DFT results

formula	symmetry	case	method	remark	result	experiment
intermetallic Mg₄Pd₅Bi (101) surface	P4/mmm	slab thickness = 9.5 Å	DFT-r2SCAN	-	calculated band gap 0.00 eV	-
HfCoGe (hafnium cobalt germanide)	Pnma	(001) face, slab thickness = 10.7 Å	DFT-r2SCAN	-	work function 3.73 eV	-
MgCd₂HgSe₄ (magnesium cadmium mercury selenide)	I4̄2m	Bi(Mg) center, 1 out of 4	DFT-PBEsol	-	substitution energy 3.08 eV	-
SrMg4AgZn2	R-3m	Au substituting for Ag, 1 in 4	DFT (LDA)	doubtful: it includes the strain energy of another functional's geometry	substitution energy -0.86 eV	-
intermetallic Co₂PdNi₄ (112̄0) surface	R3m	slab thickness = 5.0 Å	DFT-r2SCAN	-	calculated band gap 0.00 eV	-
9R copper (101̄1) surface	-	slab thickness = 10.8 Å	r2SCAN+D3(BJ)	-	work function 4.76 eV	Cu (Fm-3m): work function 4.4 eV (solid, thermionic emission)
KScSe₂ (potassium scandium selenide)	R3̄m	(112̄0) face, slab thickness = 5.9 Å	DFT-PBEsol	-	ionization potential 4.32 eV	-
intermetallic MoRuAl₄	Cmmm	-	vdW-DF-cx	doubtful: it includes the strain energy of another functional's geometry	formation energy -0.31 eV/atom	-